Simulation summary

We ran r2SCAN+rVV10 and r2SCAN on ordered Cs$_{0.5}$Li$_{0.5}$Cl (C2/c) and found that its Fröhlich coupling constant α for holes is 11.7.